Calculated properties

crystal & symmetry & theory & electron–phonon coupling constant times mean square phonon energy (r2SCAN, including any spin–orbit correction) [meV²] & r2SCAN logarithmically averaged phonon energy ħω_log, with the spin-orbit coupling correction if any [meV] \\
\hline
BiSe$_6$Te$_2$ & C2/m, monoclinic & Eliashberg theory (on r2SCAN's linear response, with PBEsol's spin-orbit correction) & 81 & 7.0 \\